* PbLaS2F [P4/nmm, #129]: HSE06 calculated smallest direct gap 1.343 eV
* Li2TiN2 [P-3m1, #164], lattice fixed to that of Li2HfN2: r²SCAN0 calculated smallest direct gap 3.319 eV